Pt₃S₂Se₄ (0 1 0) in C2/m, no. 12, 7.4 Å film; DFT-PBEsol; work function 5.08 eV
ruthenium metal (Ru) in Fm3̄m, no. 225, (0 0 1) face, 21.0 Å film; DFT-PBE; work function 4.86 eV; vs observed: Ru (P63/mmc): work function 5.52 eV ((001) face, macroscopic work function)
HfSe (112̄0) in P6̄m2, no. 187, 3.5 Å film; DFT (LDA); work function 4.42 eV
MnLaSi₂ (0 0 1) in Cmcm, no. 63, 10.0 Å film; DFT-PBEsol; work function 3.70 eV
Au₂Sc, (001) slab, about 13 Å thick, with Li for the outermost Au; PBEsol+SOC; work function 3.05 eV
PbSi₅ (1 1 0) in C2/m, no. 12, 7.8 Å film; DFT-PBEsol; work function 4.79 eV
In₂Au₃Sb (0 1 0) in C2/m, no. 12, 10.5 Å film; DFT-PBEsol; work function 4.27 eV
WV₂C₃ (101̄0) in P6̄2c, no. 190, 12.8 Å film; DFT-PBEsol; work function 4.17 eV